Calculated properties

Crystal  Symmetry  System  Theory  Remark  Result
low quartz (silicon dioxide)  -  Mg atom occupying a Si lattice site, net spin 0 μB at charge 0 and 1 μB at charge -1  HISS  it has rearranged away from the named sites; a lower electronic state was found; one vibration describes it poorly; such values missed their lab check  Huang–Rhys factor in charge state 0, starting from the geometry of charge state -1 62; ħω_eff, charge state q = 0, along the 0/-1 configuration coordinate 50 meV; Huang–Rhys factor in charge state -1, starting from the geometry of charge state 0 210; ħω_eff, charge state q = -1, along the 0/-1 configuration coordinate 28 meV
monoclinic hafnium dioxide  P2_1/c  Te atom occupying an O lattice site, on the O site with 4 Hf neighbours at a mean 2.20 Å, net spin 0 μB at charge +6 and 1 μB at charge +5  DFT (r2SCAN)  it has rearranged away from the named sites; one charge is never the lowest (negative U); an unsure charge correction; one vibration describes it poorly; such values missed their lab check  Huang–Rhys factor in charge state +6, starting from the geometry of charge state +5 27; ħω_eff, charge state q = +6, along the +6/+5 configuration coordinate 42 meV; Huang–Rhys factor in charge state +5, starting from the geometry of charge state +6 69; ħω_eff, charge state q = +5, along the +6/+5 configuration coordinate 30 meV; PL band width W(0 K) for electron capture by the +6 state 0.43 eV
beta-Si3N4  P63/m  C on Si's site next to interstitial H, net spin 0 μB at charge -1 and 1 μB at charge -2  DD-r2SCAN  it has rearranged away from the named sites; one charge is never the lowest (negative U); one vibration describes it poorly; such values missed their lab check  Huang–Rhys factor in charge state -1, starting from the geometry of charge state -2 22; ħω_eff, charge state q = -1, along the -1/-2 configuration coordinate 90 meV; ħω_eff, charge state q = -2, along the -1/-2 configuration coordinate 48 meV; emission linewidth at 0 K for hole capture by the -2 charge state 0.53 eV
diamond cubic Si  Fd-3m  interstitial Au, net spin 0 μB at charge +1 and 1 μB at charge 0  hybrid DFT (HSE06)  one charge is never the lowest (negative U); one vibration describes it poorly; from an extrapolated curve; such values missed their lab check  Huang–Rhys factor in charge state 0, starting from the geometry of charge state +1 23